Compound	Symmetry	Case	Method	Electron affinity χ [eV]
CaMgO4	P21/c	(001) surface, 7.7 Å film	PBEsol	1.58